Simulation summary

monoclinic RhTe<sub>2</sub> in #12
functional: DFT (r2SCAN)
average interband contribution to Im(ε) in the 800–2500 nm range: 21

monoclinic Ga<sub>2</sub>Ni<sub>4</sub>SrY<sub>2</sub> in #12
functional: DFT (r2SCAN)
imaginary part of the interband dielectric function at 3 eV: 9.8
imaginary part of the interband dielectric function at 5 eV: 5.5

FeO<sub>4</sub>V-II
functional: r²SCAN+U
11 component of the elastic stiffness tensor in Voigt notation: 253 GPa
12 component of the elastic stiffness tensor in Voigt notation: 85.7 GPa
13 component of the elastic stiffness tensor in Voigt notation: 74.2 GPa
22 component of the elastic stiffness tensor in Voigt notation: 136 GPa
23 component of the elastic stiffness tensor in Voigt notation: 47.4 GPa
33 component of the elastic stiffness tensor in Voigt notation: 155 GPa

tetragonal Cs<sub>2</sub>F<sub>5</sub>Pt in #123
functional: DFT (r2SCAN)
electron effective mass for density of states calculations: 4.5 m₀
effective conduction band density of states (300 K): 2.4e+20 per cm³
splitting between the lowest CB and the next like-spin CB: 0.69 eV
valence-band hole effective mass: 0.38 m₀
hole DOS mass m<sub>dh</sub>: 4.5 m₀
VB effective density of states at 300 K: 2.4e+20 per cm³